r2SCAN's bands fitted to HSE06's (with spin-orbit coupling) predicts that GaSbTe (Pnma, No. 62) (temperature: 900, bands: hse06, carriers: holes, doping: 19) has an E_CBM − E_VBM of the bands used (HSE06+SOC) of 1.60 eV.